{"compound": "BiAlCl₆", "space_group": "No. 148", "method": "HSE", "computed min. direct gap [eV]": 4.440, "polycrystalline shear modulus in the Voigt-Reuss-Hill approximation [GPa]": 18.99, "isotropic Young's modulus in the Voigt–Reuss–Hill (VRH) scheme [GPa]": 45.60, "elastic stiffness coefficient c11 [GPa]": 45.65, "elastic stiffness coefficient c12 [GPa]": 4.09, "elastic stiffness coefficient c13 [GPa]": 19.86}
{"compound": "YGa₃Al₂N₆", "space_group": "No. 21", "method": "RS-DDH", "computed min. direct gap [eV]": 3.882}
{"compound": "CsAlSe₂", "space_group": "No. 71", "system": "external pressure of 8 GPa", "method": "GGA-PBEsol", "computed min. direct gap [eV]": 2.678}
{"compound": "CH₂ClI", "space_group": "No. 33", "method": "PBE0", "computed min. direct gap [eV]": 5.386}